Simulation summary

[r2SCAN ΔSCF on r2SCAN+rVV10 geometries] a-SiO₂ functionalized with OH at 4.1 groups/nm², C atom (in a molecule with no bond to the surface; bonded to H, O and C) of intact adsorbed butanal, θ = 0.69 nm⁻² (remark: not checked against measurements; one small patch, and a learned potential made the glass; the surface is metastable, as it has a lower form; at best metastable, as a reacted form is lower; less sure, as electrons probably drifted into a level that the hole pulls down): core-level C 1s binding-energy shift (relative to C bonded to H, O and C in gaseous butanal) = 0.21 eV, final-state (screening) part of the C 1s shift (relative to C bonded to H, O and C in gaseous butanal) = -1.02 eV